First-principles data

We ran r²SCAN+rVV10 on a Mo substitutional on Mg (Mo_Mg) (4-fold site) in hexagonal Mg₃BN₃ (1-in-24 replacement) and found that its theoretical widest gap near the Fermi level is 0.929 eV and its theoretical gap between filled and empty levels is 0.929 eV.
We ran HSE06 on V2Ir9Ni [P4/mmm] and found that its density of states within about 0.4 eV of the Fermi level is 0.574 states/eV per atom.
When triclinic CaGe₂O₅ is calculated with DSH, the onset of strong absorption (10 per μm) is 7.008 eV, the reflectance at 589 nm is 8.187 %, the refractive index at 589 nm is 1.802, the extinction coefficient at 589 nm is 0.000, the refractive index at 193 nm is 2.093 and the extinction coefficient at 193 nm is 0.028.
When a Cu substitutional on Pt (Cu_Pt) in PtB [R-3m] (1-in-14 replacement) is calculated with r2SCAN, the lattice constant a is 3.066 Å, the lattice constant c is 16.93 Å, the mean distance from the doped site to its 4 nearest neighbours is 2.147 Å and the change in volume per atom is -1.246 %.
When an As substitutional on Se (As_Se) (site 5 of 5) in In₃Ga₅Se₅S₃ [P3m1] (1-in-15 replacement) is calculated with PBEsol+D3(BJ) (remark: doubtful: it includes the strain energy of another functional's geometry), the substitution energy is 1.8 eV.
When Ta₈Pd [I4/mmm] is calculated with MACE-MPA-0 (machine-learned potential), the energy of formation is -0.1 eV/atom.
When the Ba₃IrC₃N₃ (0001) surface [P6₃/m] (d_slab = 5.7 Å) is calculated with LDA, the electron affinity is 1.2 eV.
We ran PET-OMat-S (machine-learned potential) on the Ag₂SiSe₃ (010) surface [P2₁/c] (d_slab = 6.9 Å) and found that its surface energy is 0.2 J/m2.
When a neutral Te vacancy (V_Te) in Ni₅InTe [P4/mmm] (28-atom host supercell, chemical potentials taken from the elemental phases) is calculated with r²SCAN+SOC (remark: doubtful: it includes the strain energy of another functional's geometry), the defect formation energy is 3.3 eV.
We ran HSE06 on Pt substituting for Ta in TaS2 [R-3m] (1 in 8) (remark: doubtful: it includes the strain energy of another functional's geometry) and found that its substitution energy is 3.2 eV.
When the (001) surface of Ta3Al [Cmcm] (7.0 Å film) is calculated with r2SCAN, the theoretical band gap is 0.0 eV. Experimentally, bulk Ta3Al (phase not stated) has a band gap of 0 eV (metallic, no gap).
When Rh substituting for Mo in scheelite-type SrMoO4 [I41/a] (12.5% Rh) is calculated with PBEsol, the net spin moment of the cell is 1 μB and the largest spin moment on one atom is 0.359 μB.